- Ni3Si (trinickel silicide) (Pm-3m), decohesion between adjacent (100) planes, L1₂ structure, cleaved between planes 1.73 Å apart, mixed Ni–Si termination on one face and pure Ni on the other: r²SCAN (remark: r2SCAN probably overstates the clean faces' magnetism) cleavage stress σ at an opening of 1.05 Å (unrelaxed) 28.9 GPa, cleavage stress σ at an opening of 1.4 Å (unrelaxed) 19.5 GPa, cleavage stress σ at an opening of 1.9 Å (unrelaxed) 10.2 GPa, cleavage stress σ at an opening of 2.6 Å (unrelaxed) 3.51 GPa, cleavage stress σ at an opening of 3.6 Å (unrelaxed) 0.64 GPa
- polar orthorhombic HfO2 (space group Pca2_1) with 3.12% of the cations replaced by Ba and 3.12% by Mo, stress-free, one Hf30BaMoO64 SQS, monodomain, 1 = long axis, 3 = polarization direction with fluorite as the nonpolar reference: HSE (remark: not checked against measurements; functionals disagree widely) piezoelectric stress coefficient e33 -2.64 C/m²
- a-In–Ga–Zn–O with cation ratio In:Ga:Zn = 1:1:2, In atom (with a share of the trapped electrons; neighbours O at 2.11 and 2.16 Å; nearest metal Ga at 3.18 Å; 2.97 Å from the defect) at interstitial H (charge -1; as a hydroxyl; nearest metals Ga at 2.3 Å, Zn at 2.4 Å, In at 3.0 Å, Ga at 3.1 Å and In at 3.1 Å): LAK on r²SCAN geometries (remark: such values missed their lab check, which had only other elements; a learned potential made the glass; it may ionize in a larger cell; metals trap two of the electrons, and in HSE06 such forms are almost never as stable as charge +1; the sign means little, as η is near 1) C_Q(¹¹⁵In) 420 MHz, electric field gradient asymmetry parameter 0.95
- GaAs (F-43m), Si on Ga's site at the As core of the Frank partial of vacancy type, Burgers vector 1/3⟨111⟩, line along ⟨110⟩, fault plane (111), lowest core structure found, one defect per 16.0 Å of line: HSE06 on r²SCAN geometries (remark: the same calculation in r2SCAN missed its lab check in Si; includes the potential of a charged line, which depends on the cell) segregation energy to the dislocation with E_F at VBM + 0.26 eV, sign chosen so that positive means attraction 0.43 eV, segregation energy to the dislocation with E_F at VBM + 1.22 eV, sign chosen so that positive means attraction 1.03 eV
- adsorbed SiH2CH3 on tetragonal MoSi2(112) (Si termination, 19.4 Mo/nm² preadsorbed), periodic surface cell of 1.24 square nanometres: RPBE//rev-vdW-DF2 (remark: the same calculation in rev-vdW-DF2 missed its lab check on clean surfaces; the surface itself rearranges; the layer rearranges into a lower form than its reference; an adsorbed state may be short-lived) energy of formation from CH4(g), SiH4(g) and H2(g) -2.11 eV, shift in adsorption energy vs. the clean surface (positive if weaker) -1.95 eV
- amorphous In-Ga-Zn oxide (In:Ga:Zn = 1:2:1), O atom (bonded to 1 In, 2 Ga and 1 Zn; 3.88 Å from the defect) at an O vacancy with one H 2.4 Å away (charge -1; as H on metal; the missing O was bonded to 3 Ga; the metals nearest to the vacant site are Ga at 1.4 Å, Zn at 2.0 Å, Ga at 2.3 Å, Zn at 3.0 Å and Ga at 3.2 Å): r²SCAN (remark: not checked against measurements; a learned potential made the glass; metals trap two of the electrons, and in HSE06 such forms are almost never as stable as charge +1; without the cell's charged background, about 0.2 eV higher per unit of positive charge; with the core hole its sign may differ) initial-state O 1s core-level binding energy shift relative to the O average in the defect-free film 0.06 eV, O 1s binding energy shift in the initial-state approximation, relative to the same atom without the defect -0.06 eV
- diamond cubic silicon (Fd-3m), B–Te complex (B_Si–Te_Si), charge 0, spin 1/2, about Cs symmetry, nucleus: Si with 3 Si at 2.34 Å and 1 Te at 2.64 Å, 4.21 Å from the atom with the most spin: PBEsol on HSE06 geometries (remark: the cell is far too small for this state; sensitive to the k-mesh) atomic spin population (Voronoi partitioning) 0.058 electrons
- Ir(CH2CHCH2)(CO)3* → Ir(CO)3* + CH2CHCH2* on NH/Ir(211) (NH precoverage = 7.7 nm⁻²), periodic surface cell of 1.82 square nanometres: harmonic transition-state theory on r²SCAN+rVV10//rev-vdW-DF2 (remark: the same calculation in rev-vdW-DF2 missed its lab check on clean surfaces' barriers; the barrier may be far too high, as the path may not begin at the reactant's lowest pose; may be too fast, as any rise to the separated fragments isn't counted) log10 of the reactive sticking coefficient at 300 °C, neglecting site blocking by the layer 0.0
- gaseous SiEt2Cl, name: chlorodiethylsilicon: binary-encounter-Bethe (BEB) theory on G0W0 levels//ωB97X-D3(BJ) (remark: not checked against measurements) ⟨σ_ion v⟩ for Maxwellian electrons at kT_e = 2 eV 5.7e-16 m³/s, ⟨σ_ion v⟩ for Maxwellian electrons at kT_e = 3 eV 4.3e-15 m³/s, ⟨σ_ion v⟩ for Maxwellian electrons at kT_e = 5 eV 2.7e-14 m³/s, ⟨σ_ion v⟩ for Maxwellian electrons at kT_e = 10 eV 1.4e-13 m³/s
- cubic yttrium oxide (Ia-3), Bi on the Y site, charge 0, on the Y site with 6 O at 2.28 Å, atom: Y with 6 O at 2.28 to 2.29 Å, 5.3 Å from the defect: r²SCAN ground-state q_Bader(Y) 2.21 e, Bader charge difference Δq of Y (defective minus pristine crystal) 0.00 e
- clean AlN(11-20), neutral Sb atom on N's site, 1.07 nm² cell: HSE06-D3(BJ)//r²SCAN+rVV10 (remark: includes a rearrangement of the surface; its k-points omit Γ, so the gap may be too wide) calculated slab energy gap with antimony in the top atomic layer 3.65 eV, energy of the highest occupied slab level, Sb in the top atomic layer, vacuum-referenced -5.97 eV, lowest unoccupied state of the slab with Sb in the first atomic layer, relative to E_vac -2.31 eV, calculated E_g,slab with Sb in the second atomic layer, surface states included 2.76 eV, highest occupied state of the slab with Sb in the second atomic layer, with respect to vacuum -5.04 eV, LUMO of the slab with Sb in the second atomic layer vs. vacuum -2.28 eV
- non-crystalline Ga-Zn oxide of metal composition Ga:Zn = 2:1, Ga atom (neighbours O at 1.88, 1.93 and 1.97 Å; H at 1.84 Å; nearest metal Ga at 2.93 Å; 1.84 Å from the defect) with the most spin in its sphere at an O vacancy with one H 3.0 Å away (charge 0; as H on metal; the missing O was bonded to 2 Ga and 2 Zn; the metals nearest to the vacant site are Ga at 1.9 Å, Zn at 2.1 Å, Ga at 2.1 Å, Zn at 3.2 Å and Ga at 3.2 Å): r²SCAN (remark: not checked against measurements; a learned potential made the glass; this method's Ga and In couplings were 30 to 70% too small in two measured radicals; the isotropic part lacks core polarization; this form is never the stable one in HSE06) Ga-69 isotropic HFCC 2312 MHz, principal value of A(⁶⁹Ga) with the smallest magnitude 2244 MHz, principal ⁶⁹Ga HFCC (middle in magnitude) 2249 MHz, largest-magnitude principal value of the ⁶⁹Ga hyperfine tensor 2444 MHz
- adsorbed Mg monomer at a type-B step (triangular microfacet) on Rh(111): transition-state theory on RPBE with PBEsol's prefactor (remark: the same calculation in r2SCAN+rVV10 missed its lab check on barriers) Γ_hop per path for step descent at 25 °C 2100 s⁻¹, Γ_hop per path for step descent at 100 °C 150000 s⁻¹, Γ_hop per path for step descent at 250 °C 1.8e+07 s⁻¹, Γ_hop per path for step descent at 400 °C 2.6e+08 s⁻¹
- Ti-O hydrolysis step in acidic wet etching of TiO2 (modeled by the Ti(OH)3-OTi(OH)3 cluster) with aqueous H3O⁺, extra explicit H2O: 4, etchant: 1 mol/L, reaction type: hydrolysis: ωB97M-V/C-PCM//B3LYP-D4 (remark: this method missed its lab check; the metal has fewer neighbors than in many solids, so may react far more easily than its film; the metal may hold too few waters; ωB97M-V's barriers on metals are below measured ones; forms with a further bridge, which can be much lower, were left out) ΔG‡ at 25 °C (maximum rise in G from the reactants or any prior minimum) 61.1 kJ mol⁻¹, base-10 logarithm of the per-bond Eyring rate in s⁻¹ at 25 °C and an etchant concentration of 1 mol L⁻¹ 2.1
- clean (11-20) surface of the 4H polytype of SiC, surface C atom (bonded to 3 Si, and to Ga of the adsorbate; level with the adsorbate-free surface's top heavy atom) beside reacted GaMe3 (split into C2H6Ga (on C) and CH3 (on Si)), adsorption density 0.93 nm⁻²: r²SCAN ΔSCF on r²SCAN+rVV10 geometries (remark: its lab check passed, but had no case like this; other products may be lower) C 1s binding energy (referenced to the vacuum level of the adsorbate-free surface, calibrated to one measured line) 288.12 eV, C 1s relative binding energy (substrate line set to zero) 0.31 eV, initial-state term of ΔE_B(C 1s) relative to the substrate line 0.34 eV, C 1s XPS shift due to final-state effects, measured from the substrate's own peak -0.03 eV
- alpha-gallium oxide (R-3c), Mg in an interstitial position, charge state +2, free-carrier scattering neglected, defect concentration 1 × 10²⁰ cm⁻³: r²SCAN + T-matrix and Boltzmann transport (remark: this method missed its lab check on dopants that give free carriers; the defect's scattering is probably a little low) average phonon-defect relaxation rate 1/τ at 1.5 THz, force-constant change only 3.5 ns⁻¹, average phonon-defect relaxation rate 1/τ at 2 THz, force-constant change only 12 ns⁻¹, average phonon-defect relaxation rate 1/τ at 3 THz, force-constant change only 110 ns⁻¹, average phonon-defect relaxation rate 1/τ at 4 THz, force-constant change only 150 ns⁻¹, average phonon-defect relaxation rate 1/τ at 6 THz, force-constant change only 110 ns⁻¹, average phonon-defect relaxation rate 1/τ at 8 THz, force-constant change only 180 ns⁻¹
- amorphous In-Zn oxide (In:Zn = 5:1), O atom (bonded to 3 In and 1 Zn; 3.72 Å from the defect) at an O vacancy with one H 2.1 Å away (charge -1; as H on metal; the missing O was bonded to 3 In; the metals nearest to the vacant site are In at 1.7 Å, In at 1.8 Å, In at 2.2 Å, In at 3.6 Å and In at 3.9 Å): r²SCAN (remark: not checked against measurements; a learned potential made the glass; the structure isn't a minimum in HSE06; metals trap two of the electrons, and in HSE06 such forms are almost never as stable as charge +1; without the cell's charged background, about 0.2 eV higher per unit of positive charge; with the core hole its sign may differ) initial-state O 1s core-level binding energy shift relative to the O average in the defect-free film -0.32 eV, O 1s binding energy shift in the initial-state approximation, relative to the same atom without the defect 0.20 eV
- sapphire (alumina), Ca–Zr complex (Ca_Al–Zr_Al), charge +1, spin 1/2, about C1 symmetry, nucleus: O with 3 Al at 1.86 to 1.93 Å, 1 O at 2.12 Å and 1 Ca at 2.13 Å, 2.12 Å from the atom with the most spin: PBEsol on HSE06 geometries isotropic hyperfine interaction with the oxygen-17 nucleus -47.4 MHz, electron–nuclear dipolar coupling constant T for ¹⁷O (A∥ = A_iso + 2T) -59.0 MHz, C_Q(¹⁷O) -4.83 MHz, atomic spin population (Voronoi partitioning) 0.365 electrons
- transfer of SiCl2 from adsorbed cyclo[C(CH2CH3)(SiCl2)CHCHCHCH] to the (Co,Si)-terminated (110) face of CoSi2 to leave an adsorbed EtCp ligand: harmonic transition-state theory on RPBE//rev-vdW-DF2 log10 of the rate constant of the forward reaction in s⁻¹ at 200 °C 8.2, log10 of the rate constant of the forward reaction in s⁻¹ at 300 °C 9.2, log10 of the rate constant of the forward reaction in s⁻¹ at 400 °C 9.9, lg(k_rev/s⁻¹) at 300 °C, site-normalised, unit coverages 4.9
- oxygen vacancy with added hydrogen near the interface between SiO2 and (001) silicon, 1.1 Å into the a-SiO2 from interface 1: HSE (remark: one site in one model; one charge is only metastable; the passivant doesn't stay bonded at the defect; this method missed its lab check) thermodynamic transition level ε(+3/+1) relative to the Si valence band maximum -1.34 eV
- ZnO (P63mc), O vacancy at the threading screw (c-type) dislocation, Burgers vector [0001], line along [0001], lowest core structure found, one defect per 10.4 Å of line: r²SCAN (remark: this method missed its lab check in Si) segregation energy to the dislocation with E_F at VBM + 0.1 eV, sign chosen so that positive means attraction 2.62 eV, segregation energy to the dislocation with E_F at VBM + 1.17 eV, sign chosen so that positive means attraction 1.68 eV
- HfZrO4 (Pc), Cr on Hf's site, polar orthorhombic phase, Hf and Zr in alternate (001) planes, charge 0, spin 1, about C1 symmetry, nucleus: Cr with 6 O at 1.79 to 2.15 Å, part of the defect and with the most spin: PBEsol on HSE06 geometries (remark: not checked against measurements) nuclear quadrupole coupling e²qQ/h of ⁵³Cr 22.0 MHz
- β-Si3N4(0001) (OH: 6.0 nm⁻², NH: 6.0 nm⁻²), etch step (*N)2SiF2 + HF(g) + H2O(g) → (*N)SiF3 + *NH + H2O(g) (HF breaking the Si-N back bond, with H2O as the proton's relay; once the site has reacted with 1 HF; the site also has a dative bond to *NH2), lateral cell size: 1.50 nm²: r²SCAN+rVV10 (remark: the saddle may be that of another motion; the surface is metastable, as it has a lower form) ΔZPE‡ (relative to the adsorbed state) -0.01 eV, ΔE_ZPE of the transition state vs. separated reactants 0.18 eV
- ZB Al0.75Sc0.25N containing 4.17% calcium and 4.17% silicon (cation basis), fully relaxed, single Al32Sc12Si2Ca2N48 SQS: HSE06 on r²SCAN+rVV10 geometries (remark: this method missed its lab check) calculated energy band gap (counting any defect levels) 3.59 eV